Calculated properties

[GGA-PBEsol] Mn2Pt5Zn in Pbam, (100) surface, 10.9 Å film: density of states within about 0.2 eV of the Fermi energy = 0.719 states/eV per atom, near-EF spin polarization = 22.39 %, maximum spin magnetic moment on a single atom = 4.047 μ_B
[HSEsol] IrPtGe4, (110) film, about 8 Å thick, with Pd for the outermost Ir: calculated bandgap = 0.00 eV
[r²SCAN] YAu2Al4Si in P4/nmm, copper on the gold site (5-fold site), 1 out of 8: density of states within about 0.4 eV of the Fermi energy = 0.201 states/eV per atom
[HSE] OsHCl6 in C2/m, iridium on the osmium site, 1 out of 4: calculated energy gap between occupied and unoccupied states = 0.818 eV, cell spin magnetic moment = 1 μ_B, maximum spin magnetic moment on a single atom = 1.796 μ_B
[r²SCAN] MnPt4Ni5 in P4/m, neutral nickel-site vacancy (next to 4 Ni and 8 Pt), supercell size: 30 atoms: density of states within about 0.4 eV of the Fermi energy = 0.871 states/eV per atom, near-EF spin polarization = -44.87 %, cell spin magnetic moment = 26.68 μ_B, maximum spin magnetic moment on a single atom = 3.761 μ_B
[DFT-LDA] V3Cr5 in Im-3m, nickel on the chromium site (next to 8 Cr), 1 out of 20 (remark: doubtful: it includes the strain energy of another functional's geometry): substitutional energy = 0.62 eV
[DFT-LDA] PdNb2S6 in C2/m, molybdenum on the niobium site, 1 out of 6 (remark: doubtful: it includes the strain energy of another functional's geometry): substitutional energy = 1.37 eV
[r²SCAN+SOC] TiV5Sn2 in P-4m2, Ta substituting for Ti, 1 in 4: substitutional energy = 0.34 eV
[HSE] ScPt2Ag in I4/mmm, zirconium on the scandium site, 1 out of 8: density of states within about 0.4 eV of the Fermi energy = 0.274 states/eV per atom
[PBEsol+DMFT] Cs2Rh2NiS4 in Fmmm, (110) facet, slab thickness = 7.6 Å: calculated bandgap = 0.00 eV
[EV93] Mg2VI6 in C2/m, ultrathin sheet, 2L: CBM depth below vacuum = 2.93 eV
[HSE] Au3Cu in Pmmn, (001) facet, slab thickness = 9.8 Å: calculated bandgap = 0.00 eV; vs experimental value: bulk Au3Cu (ordered L1_2, Pm-3m): band gap = 0 eV (metallic, no gap)
[r²SCAN] YAgOSe in R-3m: calculated direct gap Eg,dir = 1.085 eV
[r²SCAN] Ir3Co4 in R-3m: net magnetic moment μ = 1.24 μB per atom
[SG4] A15 Nb3Si in Pm-3n, tantalum on the niobium site, 1 out of 24: density of states within about 0.4 eV of the Fermi energy = 1.057 states/eV per atom
[r²SCAN] Ca2Co3O5 in Cmmm: density of states within about 0.4 eV of the Fermi energy = 0.377 states/eV per atom, near-EF spin polarization = -65.22 %, maximum spin magnetic moment on a single atom = 2.373 μ_B
[GGA-PBEsol] BaTlSb in P6_3mc, (11-20) facet, slab thickness = 9.7 Å: ionisation energy = 3.47 eV
[HSE] ordered CdS0.75Te0.25 in Cm, chlorine on the tellurium site, 1 out of 4: substitutional energy = 0.16 eV
[HSE06@PBE] CaZnS2 in Pmmn: calculated bandgap = 3.31 eV
[HSE] MgHgTe2 in P3m1: formation energy per atom = -0.65 eV per atom
[HISS] Sc3O in R-3c, lutetium on the scandium site, 1 out of 24: density of states within about 0.4 eV of the Fermi energy = 0.712 states/eV per atom
[r²SCAN+rVV10] delta-AuSn in P63/mmc, V substituting for Au, 1 in 16 (remark: doubtful): density of states within about 0.4 eV of the Fermi energy = 0.362 states/eV per atom, cell spin magnetic moment = 3.525 μ_B
[HISS+SOC] TiNbAl2 in P4/mmm, tantalum on the niobium site, 1 out of 8: density of states within about 0.4 eV of the Fermi energy = 0.403 states/eV per atom
[r²SCAN+rVV10] Ba6PtS5 in C2/m, neutral barium-site vacancy (site 2 of 2), supercell size: 36 atoms: cell spin magnetic moment = 1.981 μ_B, maximum spin magnetic moment on a single atom = 0.617 μ_B